[r2SCAN] barium lanthanum gold silicide (BaLaAuSi3) (space group Fmmm): reflectivity at 450 nm = 42 %, reflectivity at 550 nm = 48 %, reflectivity at 633 nm = 43 %, reflectivity at 650 nm = 42 %
[r2SCAN] Ag5Ga2Sn2 intermetallic (space group P-1): reflectivity at 450 nm = 72 %, reflectivity at 550 nm = 72 %, reflectivity at 633 nm = 72 %, reflectivity at 650 nm = 72 %
[r2SCAN] Ni3Al2 intermetallic (space group P63/mmc): reflectivity at 450 nm = 56 %, reflectivity at 550 nm = 63 %, reflectivity at 633 nm = 69 %, reflectivity at 650 nm = 69 %
[r2SCAN] cesium cadmium fluoride (Cs3Cd4F12) (space group Im-3m): reflectivity at 450 nm = 3 %, reflectivity at 550 nm = 2 %, reflectivity at 633 nm = 1 %, reflectivity at 650 nm = 1 %
[r2SCAN] strontium gallium silicide (Sr2Ga7Si) (space group P-4m2): reflectivity at 450 nm = 61 %, reflectivity at 550 nm = 58 %, reflectivity at 633 nm = 59 %, reflectivity at 650 nm = 59 %
[r2SCAN] TmRhIn (space group P-62m): reflectivity at 450 nm = 54 %, reflectivity at 550 nm = 44 %, reflectivity at 633 nm = 48 %, reflectivity at 650 nm = 50 %
[r2SCAN] C14 Laves phase CsNa2 (space group P63/mmc): reflectivity at 450 nm = 72 %, reflectivity at 550 nm = 72 %, reflectivity at 633 nm = 75 %, reflectivity at 650 nm = 75 %
[r2SCAN] silver tantalum sulfide (AgTaS3) (space group Cmcm): reflectivity at 450 nm = 38 %, reflectivity at 550 nm = 36 %, reflectivity at 633 nm = 35 %, reflectivity at 650 nm = 35 %